Simulation summary

* (101̄0) slab in vacuum with 6 cation layers cleaved from bulk wurtzite ZnO (space group P6_3mc), 2×1 cell, bare, 1 In on Zn sites and 1 N on O sites per 34 Å² cell, dopants in the second cation layer: r2SCAN+rVV10 (remark: this method missed its lab check) segregation energy from the film's middle (negative if favorable) -0.115 eV per In
* freestanding (001)-oriented monoclinic ZrO₂ (P21/c) thin film with a thickness of 6 cation layers, 2×1 cell, bare, 2 In_Zr + 1 V_O per 54 Å² cell, dopants in the second cation layer: r2SCAN+rVV10 (remark: this method missed its lab check; the doped film is only metastable with the dopants in the middle) segregation energy from the film's middle (negative if favorable) -0.280 eV per In